First-principles data

| Compound | Symmetry | Case | Method | Remark | Result |
|---|---|---|---|---|---|
| ZnO(10-10) (wurtzite), fluorinated, 11.9 F per square nanometre | - | surface Zn atom (bonded to 3 O and 2 F; 1.4 Å below the adsorbate-free surface's top heavy atom) beside intact adsorbed EtSH, surface concentration Γ = 0.75 nm⁻² | r²SCAN on r²SCAN+rVV10 geometries | the surface is metastable, as it has a lower form; a bond of the surface opens | Bader charge of Zn (ground state) 1.41 e; Bader charge of Zn (with the core hole, counting its charge) 2.00 e |
| TiB<sub>2</sub> | P6/mmm, No. 191 | Zn<sub>i</sub> migration | r²SCAN | - | Bader charge of Zn (at the transition state) -0.08 e; magnetic moment of Zn (at the transition state) 0 μB; relaxation volume (at the transition state) 18.9 Å³; shortest Zn-B distance (at the transition state) 1.94 Å; shortest Zn-Ti distance (at the transition state) 2.06 Å |
| Ti<sub>2</sub>CN | I4<sub>1</sub>/amd, No. 141 | interstitial Zn, atomically ordered alloy | r²SCAN | - | Bader charge of Zn 0.66 e; magnetic moment of Zn 0 μB; relaxation volume 19.3 Å³; shortest Zn-N distance 1.92 Å; shortest Zn-C distance 1.94 Å; shortest Zn-Ti distance 2.22 Å |
| an extra Zn atom in amorphous Mo2C | - | relaxed from the largest voids, mean over sites | r²SCAN | a learned potential made the glass | Bader charge of Zn (at the easiest hop's saddle) -0.02 e; Bader volume of Zn (at the easiest hop's saddle) 12.3 Å³; magnetic moment of Zn (at the easiest hop's saddle) 0 μB; distance from Zn to its nearest atom (at the easiest hop's saddle) 2.13 Å |
| GaAs | - | pair made of Zn incorporated on the Ga sublattice and an As-on-Ga antisite, charge -1, atom: Zn with 4 As at 2.43 to 2.46 Å, part of the defect | r²SCAN | - | Bader charge of Zn (ground state) 0.56 e |
| RhAl | Pm-3m, No. 221 | Zn incorporated on the Al sublattice | r²SCAN | - | Bader charge of Zn 0.45 e; magnetic moment of Zn 0 μB; relaxation volume -0.3 Å³; shortest Zn-Rh distance 2.60 Å; shortest Zn-Al distance 2.96 Å |
| RhSi | Pnma, No. 62 | Zn incorporated on the Rh sublattice | r²SCAN | - | Bader charge of Zn 0.34 e; magnetic moment of Zn 0 μB; relaxation volume 2.6 Å³; shortest Zn-Si distance 2.46 Å; shortest Zn-Rh distance 2.73 Å |
| clean amorphous Al<sub>2</sub>O<sub>3</sub> surface | - | Zn atom (bonded to 2 C, and to O and Al of the surface) of intact adsorbed ZnEt2, surface concentration Γ = 0.90 nm⁻² | r²SCAN on r²SCAN+rVV10 geometries | one small patch, and a learned potential made the glass; at best metastable, as a reacted form is lower; a bond of the surface opens | Bader charge of Zn (ground state) 0.97 e; Bader charge of Zn (with the core hole, counting its charge) 1.51 e; adsorbate's gain of Bader electrons with the core hole (which overstates the charge transfer) 0.18 |
| Ta<sub>2</sub>N | P-31m, No. 162 | Zn<sub>i</sub> migration | r²SCAN | - | Bader charge of Zn (in the lowest state) -1.19 e; magnetic moment of Zn (in the lowest state) 0 μB; relaxation volume (in the lowest state) 16.9 Å³; shortest Zn-Ta distance (in the lowest state) 2.35 Å; shortest Zn-N distance (in the lowest state) 2.65 Å |
| Ir | Fm-3m, No. 225 | brittle cleavage along a (111) sheet of Zn solutes occupying Ir lattice sites, Zn in the uncleaved crystal, Zn areal density 3.91 nm⁻², i.e. 1 per 4 primitive 2D cells, uncharged cell, interlayer spacing 2.22 Å at the cut | r²SCAN | - | Bader charge of Zn 0.76 e; shortest Zn-Ir distance 2.721 Å; expansion normal to the sheet 0.01 Å |
| bare zinc-blende ZnS(110) | - | surface Zn atom (bonded to 3 S, and to N of the adsorbate; 0.2 Å below the adsorbate-free surface's top heavy atom) beside intact adsorbed pyridine, surface concentration Γ = 0.82 nm⁻² | r²SCAN on r²SCAN+rVV10 geometries | - | Bader charge of Zn (ground state) 1.00 e; Bader charge of Zn (with the core hole, counting its charge) 1.50 e |
| interstitial Zn in amorphous SiOCN containing 11% H | - | q = 0, average of the lowest-energy sites of the cells | r²SCAN | the glass is a bond-switching model | Bader charge of Zn 0.82 e; net spin moment 0.0 μB |